Calculated properties

HSE06 run on MgO (Fm-3m), B on O's site finished: zero-phonon energy for electron capture at a centre of charge +4 = 4.42 eV, relaxation energy E_rel (electron capture, initial charge +4) = 1.43 eV, photoluminescence peak energy for radiative recombination of a conduction-band electron with the defect in charge state +4 = 3.00 eV, FWHM at 300 K of the luminescence from electron capture by a centre of charge +4 = 0.74 eV
r²SCAN+rVV10 run on a single N adatom on Mo(211) (remark: the slab's magnetism may be an artefact) finished: closest Mo separation at the energetically most favourable adsorption site = 1.94 Å, adatom height at the lowest-energy site, relative to the outermost atom of the clean surface = 0.74 Å, Bader partial charge at the energetically preferred site = -1.28 e, adatom local spin magnetic moment, magnitude, by Hirshfeld analysis at the energetically most favorable site = 0.00 μ_B
HSE06 run on h-BN (No. 194), N(B)–V(B) pair, at the measured lattice, charge 0, spin 1/2, about Cs symmetry, nucleus: B with 3 N at 1.40 to 1.46 Å, 2.84 Å from the atom with the most spin (remark: in a test radical the isotropic part was over 25% off the all-electron value) finished: ¹¹B Fermi contact term A_iso = -9.18 MHz, dipolar hyperfine coupling T of ¹¹B (A∥ = a_iso + 2T) = 2.65 MHz
HSE06 run on wurtzite ZnO (No. 186), Rh(Zn), charge +2, spin 1/2, about Cs symmetry, nucleus: Zn with 4 O at 1.94 to 2.00 Å, 3.4 Å from the atom with the most spin, mean of 2 alike (remark: the isotropic part lacks core polarization) finished: ⁶⁷Zn isotropic hyperfine interaction A_iso = 3.03 MHz, ⁶⁷Zn dipolar hyperfine coupling T (A∥ = a_iso + 2T) = 1.35 MHz
RPBE run on Mg monomer at an A step (square microfacet) on Os(0001) (remark: the same calculation in r2SCAN+rVV10 missed its lab check on barriers) finished: hop barrier on the terrace at the top of the step = 0.069 eV, Ed for hopping along the lower side of the step edge = 0.368 eV, hopping barrier for interlayer transport down the step, measured from the upper-edge site = 0.100 eV, Ehrlich-Schwoebel (ES) barrier, hopping mechanism, as descent saddle minus terrace saddle = 0.161 eV
r²SCAN ΔSCF on r²SCAN+rVV10 geometries run on OH-terminated m-HfO2(-111) (terminal OH: 2.3 nm⁻², bridging OH: 2.3 nm⁻²), N atom (bonded to C and W; one of 2 alike) of intact adsorbed W(NtBu)2(NMe2)2, coverage 0.57 per nm² (remark: not checked against measurements; at best metastable, as a reacted form is lower) finished: core-level N 1s binding-energy shift (relative to N bonded to C and W in gaseous W(NtBu)2(NMe2)2) = 0.22 eV, initial-state part of the N 1s shift (relative to N bonded to C and W in gaseous W(NtBu)2(NMe2)2) = 1.07 eV, final-state (screening) part of the N 1s shift (relative to N bonded to C and W in gaseous W(NtBu)2(NMe2)2) = -0.85 eV
harmonic transition-state theory on optB88-vdW//rev-vdW-DF2 run on RuOF4(ads) → RuOF3(ads) + F(ads) on Ru(0001) at an O precoverage of 9.8 nm⁻², 1.02 nm² cell (remark: the same calculation in rev-vdW-DF2 missed its lab check on clean surfaces' barriers; the barrier may be too high, as the path starts above the reactants' lowest state; the layer rearranges into a higher form than its reference, and a lower one may exist; the path may rise further; only an estimate, as no saddle converged; may be too fast, as any rise to the separated fragments isn't counted) finished: log10 of the reactive sticking coefficient at 300 °C, neglecting site blocking by the layer = 0.0
PBEsol run on diffusion of the O interstitial or interstitialcy along the (10-12) twin boundary in WC-type TaN (remark: not checked against measurements) finished: segregation energy relative to the same defect in bulk TaN (negative = favourable) = -3.38 eV
HSE06 ΔSCF on r²SCAN+rVV10 geometries run on AlN(0001), with three F for every four top Al atoms, surface Al atom (bonded to 3 N, and to Cl of the adsorbate; 1.7 Å below the adsorbate-free surface's top heavy atom; one of 2 alike) beside intact adsorbed ZrCl4, coverage 1.00 per nm² (remark: its lab check passed, but had no case like this; the slab has an unscreened polarization field; the slab's own field lowers the top's lines by roughly 0.55 eV against the substrate's; its calibration, in a metal, may not carry over; a bond of the surface opens) finished: Al 2p3/2 binding energy (referenced to the vacuum level of the adsorbate-free surface, calibrated to one measured line) = 80.37 eV
PBEsol on HSE06 geometries run on m-ZrO2, Ga(Zr), charge 0, spin 1/2, about C1 symmetry, nucleus: O with 3 Zr at 2.05 to 2.20 Å, 2.73 Å from the atom with the most spin (remark: a lower, rearranged state exists; the sign means little, as η is near 1) finished: oxygen-17 quadrupole coupling constant (QCC) = -1.40 MHz
r²SCAN on HSE06 geometries run on HfZrO4 (No. 7), Y(Zr)–V(O) pair, polar orthorhombic phase, Hf and Zr in alternate (001) planes, charge +2, spin 1/2, on the O site with 1 Hf and 2 Zr at a mean 2.11 Å, about C1 symmetry, nucleus: O with 2 Hf at 2.06 to 2.34 Å, 1 Zr at 2.18 Å and 1 O at 2.30 Å, 2.3 Å from the atom with the most spin finished: oxygen-17 quadrupole coupling constant (QCC) = -5.77 MHz, integrated spin magnetization in the atom's Voronoi volume = 0.373 electrons
r2SCAN run on amorphous In-Zn oxide (In:Zn = 5:1), Zn atom (bonded to 4 O at 1.89 to 2.15 Å), defect-free, quenched sample 5 (remark: such values missed their lab check; a learned potential made the glass) finished: C_Q(⁶⁷Zn) = 23.6 MHz, quadrupolar asymmetry parameter ηQ = 0.50
PBEsol on HSE06 geometries run on rutile (TiO2), Zn(Ti), charge -1, spin 1/2, about Cs symmetry, nucleus: O with 3 Ti at 1.93 to 2.00 Å, 2.72 Å from the atom with the most spin, mean of 2 alike (remark: this charge is never the stable one) finished: ¹⁷O hyperfine coupling (Axx + Ayy + Azz)/3 = -5.04 MHz, ¹⁷O dipolar hyperfine coupling T (A∥ = a_iso + 2T) = -7.33 MHz, oxygen-17 quadrupole coupling constant (QCC) = 1.04 MHz, integrated spin magnetization in the atom's Voronoi volume = 0.046 electrons
TASK on r²SCAN+rVV10 geometries run on fluorine-doped 2H-WS2 (P63/mmc) at a doping level of 7.7×10²⁰ atoms/cm³ (2.08% S-site substitution), bulk layered crystal, periodic array of neutral dopants, at the undoped r2SCAN+rVV10 lattice, site symmetry m, no spin-orbit coupling (remark: not checked against measurements; another form is close in energy, and other methods may prefer it; other states lie between the host-like edges) finished: theoretical doping-induced band gap change between the host-like band edges = 0.014 eV
PBEsol run on amorphous Ru48Si12O40, melt-quenched (remark: its elements have begun to separate, so it may depend on the cell's size; not fully relaxed; a learned potential made the glass) finished: minimum Si–Si pair distance r_min = 2.75 Å, shortest Si–O nearest-neighbor distance = 1.59 Å, shortest Si–Ru nearest-neighbor distance = 2.31 Å, minimum O–O pair distance r_min = 2.34 Å, shortest O–Ru nearest-neighbor distance = 1.80 Å, minimum Ru–Ru pair distance r_min = 2.27 Å
r²SCAN+rVV10 run on zinc-blende CdTe (F-43m), Ga on Cd's site finished: Bader charge of the Ga atom in charge state +1 = 0.75 e